We ran ωB97M-V/SMD//B3LYP-D4 with 12 explicit outer waters on the aqueous equilibrium [Pd(C2H8N2)(H2O)2]²⁺ ⇌ [Pd(C2H8N2)(OH)(H2O)]⁺ + H⁺ (ligand, in any protonation state: ethylenediamine) (remark: this method missed its lab check; the method's mean absolute error on like measurements is 1.6 log units; a structure keeps a stray imaginary mode) and found that its acid dissociation exponent at 25 °C is 5.5 and its standard Gibbs free energy of reaction at 25 °C is 31.4 kJ mol⁻¹.